Calculated properties

Li<sub>4</sub>TeO<sub>5</sub> (space group P-1, #2) / r2SCAN / E<sub>form</sub> -1.93 eV atom⁻¹
monolayer bismuth oxyiodide/tantalum disulfide interface / r2SCAN+rVV10 / energy per unit area to separate the interface into unrelaxed slabs 0.253 J/m2 / interlayer distance 3.42 angstrom / contact work function 6.11 eV / change in vacuum level upon adsorption of the 2D material -0.149 eV
D023 HfAl<sub>3</sub> / r2SCAN / incompressibility 114 GPa
junction between In<sub>0.1875</sub>Ga<sub>0.8125</sub>Sb and In<sub>0.1875</sub>Al<sub>0.8125</sub>As<sub>0.25</sub>Sb<sub>0.75</sub>, strained to GaSb (001) / HSE06 + spin-orbit coupling / VBO (In<sub>0.1875</sub>Ga<sub>0.8125</sub>Sb − In<sub>0.1875</sub>Al<sub>0.8125</sub>As<sub>0.25</sub>Sb<sub>0.75</sub>) 0.545 eV / theoretical E<sub>g</sub>(In<sub>0.1875</sub>Ga<sub>0.8125</sub>Sb) 0.425 eV
cadmium selenide (110) (F-43m)/zinc orthostannate (010) (Imma) [spinel (110)] interface / r2SCAN+rVV10 / work per unit area to separate the interface into two free surfaces 1.24 J/m2 / shortest interatomic distance across the interface 2.25 angstrom / interface dipole barrier 0.252 eV
ThNi<sub>2</sub>(10-11) (P6/mmm)/AlGaN<sub>2</sub>(010) (Pmc2<sub>1</sub>) [wurtzite (10-10)] interface / r2SCAN+rVV10 / shortest interatomic distance across the interface 2.31 angstrom / interface dipole barrier -0.917 eV
lead chlorofluoride (001) (P4/nmm)/zinc gallate (100) (Fd-3m) heterointerface / r2SCAN+rVV10 with HSE06 band edges / VBO (PbClF − ZnGa<sub>2</sub>O<sub>4</sub>) 0.516 eV / CBO (PbClF − ZnGa<sub>2</sub>O<sub>4</sub>) 0.384 eV
Ir<sub>2</sub>HfIn (space group I4/mmm, #139) / r2SCAN / volume 16.9 Å3/atom
Y2Cu3Ga (space group Fmmm) / r2SCAN / magnetization M 0.00 μB per atom
Ti5Re2B6 (space group Cmmm) / r2SCAN / theoretical density 8.21 g/cm^3 / energy relative to competing phases 37 meV atom⁻¹ / cohesive energy (E<sub>coh</sub>) 6.74 eV atom⁻¹ / Fermi-level density of states 0.31 per eV per atom
Pm-3m SrMg(100) on Fm-3m MgO(100) / r2SCAN+rVV10 with HSE06 band edges (remark: this method failed a lab check: a barrier's change between two metals on one substrate) / electron Schottky barrier 2.46 eV / hole Schottky barrier 4.23 eV
Rh(001) on Al2O3(01−12) (corundum structure) / r2SCAN+rVV10 (remark: this method failed a lab check: a work of adhesion's change between two substrates) / reversible work per unit area to separate the interface into two free surfaces 1.81 J/m2 / W<sub>adh</sub> (upper limit 2 × metal surface energy) 1.81 J/m2 / wetting angle 114 degrees
gold(100) (Fm-3m)/strontium titanate (100) (Pm-3m) interface / r2SCAN+rVV10 (remark: this method failed a lab check: work of separation) / work per unit area to separate the interface into two free surfaces 0.854 J/m2
rubidium bromide (110) (Fm-3m)/cesium bromide (110) (Pm-3m) interface / r2SCAN+rVV10 / work per unit area to separate the interface into two free surfaces 0.243 J/m2 / shortest interatomic distance across the interface 3.52 angstrom / interface dipole barrier -0.238 eV
antimony/Cd<sub>2</sub>SeTe(001) Schottky junction / r2SCAN with HSE06 band edges (remark: this method failed a lab check: a barrier's change between two contacts on one III–V crystal; this method failed a lab check: a barrier's change between two nitrides or other such compounds on Si or Ge) / electron Schottky barrier 0.408 eV / hole Schottky barrier 0.688 eV
copper dialuminide (101) (I4/mcm)/silicon(100) (Fd-3m) interface / r2SCAN+rVV10 / shortest interatomic distance across the interface 2.27 angstrom / interface dipole barrier -0.0866 eV
Pnma NaMgF3(001) on P31c Si3N4(10-10) / r2SCAN+rVV10 with HSE06 band edges / VBO (NaMgF<sub>3</sub> − Si<sub>3</sub>N<sub>4</sub>) -5.46 eV / CBO (NaMgF<sub>3</sub> − Si<sub>3</sub>N<sub>4</sub>) -1.99 eV
lithium oxide (111) (Fm-3m)/ditellurium pentoxide (001) (P2<sub>1</sub>) interface / r2SCAN+rVV10 / work per unit area to separate the interface into two free surfaces 0.380 J/m2 / shortest interatomic distance across the interface 1.99 angstrom / interface dipole barrier -1.36 eV
monolayer molybdenum ditelluride/tungsten(100) interface / r2SCAN+rVV10 (remark: the sheet didn't stay whole) / energy per unit area to separate the interface into unrelaxed slabs 2.21 J/m2 / interlayer distance 2.40 angstrom / contact work function 4.21 eV / change in vacuum level upon adsorption of the 2D material 0.0886 eV
Fd-3m MgAl2O4(111) on R-3m LiCoO2(0001), fit 3 / r2SCAN+rVV10 / work per unit area to separate the interface into two free surfaces 3.60 J/m2 / shortest interatomic distance across the interface 1.71 angstrom / interface dipole barrier 2.66 eV
potassium zinc fluoride (100) (Pm-3m)/barium titanate (100) (P4mm) heterointerface / r2SCAN+rVV10 with HSE06 band edges / VBO (KZnF<sub>3</sub> − BaTiO<sub>3</sub>) -2.00 eV / CBO (KZnF<sub>3</sub> − BaTiO<sub>3</sub>) 1.09 eV
I-42d ZnGeP2(110) on P21/c Ba2TiO4(10-1) / r2SCAN+rVV10 / work per unit area to separate the interface into two free surfaces 1.18 J/m2 / shortest interatomic distance across the interface 1.84 angstrom / interface dipole barrier 3.06 eV
Te<sub>2</sub>SeO<sub>7</sub> (space group Pmn2<sub>1</sub>, #31) / DD-RSH-CAM with spin-orbit coupling / theoretical smallest vertical gap relative to the band gap E<sub>g</sub>, both from DD-RSH-CAM 0.15 eV
Ba<sub>3</sub>ThN<sub>2</sub>Br (space group R3m, #160) / r2SCAN+rVV10 (remark: the magnetic order is undecided) / largest atom-resolved magnetic moment 0.16 μB / volume magnetization μ<sub>0M</sub> 0.06 T / absolute DOS spin polarization at E<sub>F</sub> 94 %